Computed values

We ran r2SCAN+D3(BJ) on Ga2Te4S (C2/m) and found that its bulk modulus K is 22 GPa.
When B2F8Mg (C2/m) is calculated with rVV10, the bulk modulus K is 22 GPa.
We ran r2SCAN on Ca2LaInSe2S2 (P2/m) and found that its bulk modulus K is 49 GPa.
When Na2MgZrSe4 (P2/m) is calculated with r2SCAN, the bulk modulus K is 46 GPa.
We ran PBEsol on H2SSr2 (P-3m1) and found that its bulk modulus K is 45 GPa.
We ran PBEsol on As3MgP (Pc) and found that its bulk modulus K is 51 GPa.
When AuPdPtTi (I-4m2) is calculated with PBEsol, the bulk modulus K is 218 GPa.
When A15 trimolybdenum silicide (Pm-3n) is calculated with HSE06, the bulk modulus K is 278 GPa.
When Pt2Cu3 (P42/m) is calculated with PBEsol, the bulk modulus K is 212 GPa.
When CrLa3O (Pm-3m) is calculated with PBEsol, the bulk modulus K is 65 GPa.
When NiCu2Al2 (Cm) is calculated with PBEsol, the bulk modulus K is 151 GPa.
When BaO3Pd (C2/m) is calculated with r2SCAN, the bulk modulus K is 84 GPa.
When In3Ga5Al2P6As4 (C2) is calculated with PET-OMAD-S (machine-learned potential), the bulk modulus K is 68 GPa.
When Sr3MgIn2 (P2/m) is calculated with r2SCAN, the bulk modulus K is 27 GPa.
When GeHf2SiTi (Pmc21) is calculated with PET-OMat-S (machine-learned potential), the bulk modulus K is 139 GPa.
When AgSbF4 (P4/mmm) is calculated with PET-MAD-S 1.6 (machine-learned potential), the bulk modulus K is 86 GPa.
When Zr2SeTe3 (Pm) is calculated with rVV10, the bulk modulus K is 29 GPa.
We ran PET-OMat-S (machine-learned potential) on Ti3V2N4 (C2/m) and found that its bulk modulus K is 215 GPa.
When B3NTi3 (Cmcm) is calculated with PBEsol, the bulk modulus K is 252 GPa.
When LuO8ScTa2 (P2) is calculated with MACE-MPA-0+D3(BJ) (machine-learned potential), the bulk modulus K is 154 GPa.
We ran PBEsol on Al2In3N2P3 (R3m) and found that its bulk modulus K is 93 GPa.
We ran PBEsol on HfNbSi2TaW (Cm) and found that its bulk modulus K is 212 GPa.
We ran SevenNet-l3i5 (machine-learned potential) on Ca5Ir3S6O6 (P-62m) and found that its bulk modulus K is 64 GPa.
We ran PBEsol on CoGaPtTi (I-4m2) and found that its bulk modulus K is 211 GPa.
When AlSi2Sr (P-3m1) is calculated with PBEsol, the bulk modulus K is 59 GPa.
When MgCu2Se2 (R-3m) is calculated with MACE-MPA-0 (machine-learned potential), the bulk modulus K is 71 GPa.
We ran PET-MAD-S 1.6 (machine-learned potential) on BaFPRu (P4/nmm) and found that its bulk modulus K is 72 GPa.
We ran PET-OMat-S (machine-learned potential) on LiAgPbMnCl6 (R3) and found that its bulk modulus K is 28 GPa.
When Ti2CrCN2 (I4mm) is calculated with PBEsol (remark: not the ground state), the bulk modulus K is 278 GPa.
When La3MgY2 (P4/mmm) is calculated with MACE-MPA-0 (machine-learned potential), the bulk modulus K is 32 GPa.
We ran PET-OMat-S (machine-learned potential) on Al4Ga3N7 (R-3m) and found that its bulk modulus K is 226 GPa.
When Au3Ca2Zn6 (P-62m) is calculated with PBEsol, the bulk modulus K is 69 GPa.